r²SCAN run on Cu2HgGeS2Se2 [Fmm2], (110) surface, 8.4 Å film finished: mean nearest-neighbour (NN) spacing = 2.313 Å, slab thickness between the outermost nuclei = 8.145 Å, minimum interatomic distance = 2.155 Å
HSE run on trigonal Mo₂C [P3̄1m] finished: average DOS within approximately ±0.4 eV of the Fermi level = 0.503 states/eV per atom
PBEsol+DMFT run on cubic V₃Ga₂N [P4₁32], substitutional C on the N site (C_N), 25% C finished: largest long-lived d-shell local moment in the paramagnetic state = 0.234 Bohr magnetons, largest instantaneous d-shell magnetic moment = 1.846 Bohr magnetons
GGA-PBEsol run on La2Ni3IrGe4 [Cmm2], In substituting for Ge (next to 2 Ir and 2 Ni), 1 in 12 finished: ΔE_sub = 0.97 eV
optB88-vdW run on hexagonal Y₃PtAl₃Ge₂ [P6̄2m], neutral missing Ge atom (VGe), 27-atom cell finished: average DOS within approximately ±0.4 eV of the Fermi level = 0.404 states/eV per atom
GGA-PBEsol run on rhombohedral BaCaCuAl [R3m] finished: average DOS within approximately ±0.4 eV of the Fermi level = 0.911 states/eV per atom
HSE run on orthorhombic MgCuO₂ [Cmme], substitutional Au on the Cu site (AuCu), 1 in 8 (remark: doubtful: the cells may differ in a second way, such as a distortion that only some of them made, so their differences needn't come from the stated change) finished: average DOS within approximately ±0.4 eV of the Fermi level = 0.101 states/eV per atom
GGA-PBEsol run on Co2InAg3Cu4 [Amm2] finished: crystal density = 9.833 g/cm^3, mean nearest-neighbour (NN) spacing = 2.537 Å, cell length a = 4.004 Å, b lattice parameter = 4.003 Å, unit-cell parameter c = 17.08 Å, average distance between Ag and its 12 nearest neighbours = 2.819 Å
GGA-PBEsol run on SrAlSiH, (112̄0) surface slab, about 8 Å thick, with Cl for the outermost H finished: distance between the outermost atomic planes = 9.691 Å, nearest-neighbour separation between a substitutional atom and the host film = 2.253 Å
GGA-PBEsol run on tetragonal RbKSc₂As₂O(100) [I4mm], 6.5 Å film finished: γ_surf = 0.92 J/m²
optPBE-vdW run on cubic MnFeAl₂(110) [Fm3̄m], 6.1 Å film finished: work function Φ = 4.81 eV
optB88-vdW run on trigonal Mg₆Pd₂Cu(112̄0) [P3̄m1], 4.6 Å film finished: computed electronic band gap = 0.00 eV
r²SCAN run on Ti8Si [I4/mmm], (100) surface, 17.2 Å film finished: γ_surf = 2.09 J/m²
mTASK run on hexagonal HfRh₃Ge₂(101̄0) [P6₃/mmc], 7.3 Å film finished: average DOS within approximately ±0.2 eV of the Fermi level = 0.516 states/eV per atom
HISS run on YScAl4 [F-43m], Zr substituting for Sc, 1 in 8 finished: average DOS within approximately ±0.4 eV of the Fermi level = 0.391 states/eV per atom
r²SCAN run on tetragonal ZrCuSi₂ [P4/nmm] finished: average DOS within approximately ±0.2 eV of the Fermi level = 0.407 states/eV per atom
HSE run on tetragonal Sr₅Au₄Ge [P4/mmm], substitutional Ba on the Sr site (BaSr) (site 3 of 3), 1 in 20 finished: average DOS within approximately ±0.4 eV of the Fermi level = 0.500 states/eV per atom
r²SCAN run on monoclinic CrRu₅ [Cm], neutral Cr-on-Ru antisite defect (CrRu) (site 1 of 5), 36-atom cell finished: average DOS within approximately ±0.4 eV of the Fermi level = 0.905 states/eV per atom
OFR2 run on Sn4PtS8Se2 [Cm] (remark: doubtful) finished: CBM effective mass = 0.91 m_e
GAM run on ScTiCu4GaAl [P4/mmm] finished: average DOS within approximately ±0.4 eV of the Fermi level = 0.327 states/eV per atom
vdW-DF2 run on PbFCl-type BaFI, neutral missing I atom (VI), 24-atom cell (remark: doubtful) finished: total magnetization of the cell = 0.054 Bohr magnetons, maximum site-projected spin moment = 0.006 Bohr magnetons
HSE run on tetragonal ScCo₄Al₈ [I4/mmm], neutral Sc-on-Co antisite defect (ScCo), 26-atom cell finished: average DOS within approximately ±0.4 eV of the Fermi level = 0.336 states/eV per atom
HSE12 run on SrMoO4 [Cmcm], (100) surface, 7.6 Å film finished: E_vac − E_CBM = 2.57 eV
MACE-MPA-0 (machine-learned potential) run on VNiSi [Pnma] finished: formation energy per atom = -0.58 eV per atom